DFT results

Formula, Space group, Theory, Remark, Result
Ti4RhIr, P4/mmm, r²SCAN, -, occupation n_3d per Ti atom 2.9; occupied Ti 3d band centre relative to E_F -1.73 eV; occupation n_4d per Rh atom 8.3; occupied Rh 4d band centre relative to E_F -3.42 eV; occupation n_5d per Ir atom 8.0; occupied Ir 5d band centre relative to E_F -3.72 eV
Ba4InTaO8, Cmmm, HSE, -, calculated bandgap energy 4.9 eV
Ga2IrY2, No. 12, r²SCAN, "metallic, and in good metals electrons carry most of the heat", K/μ 2.09; longitudinal speed of sound 4.37 km s⁻¹; transverse sound velocity 2.36 km s⁻¹; average sound speed v_avg 2.64 km s⁻¹; Debye temperature θ_D 284 K; κ_min 0.66 W/(m·K)
AuNpP2O8, No. 2, r2SCAN shifted to the HSE06 gap, -, static index of refraction (electronic only) 2.03; electronic contribution to the dielectric constant 4.12; refractive index at 589 nm 2.05; long-wavelength refractive-index anisotropy 0.334; birefringence at 589 nm 0.652; direct optical absorption onset E_onset at 1 μm⁻¹ 1.41 eV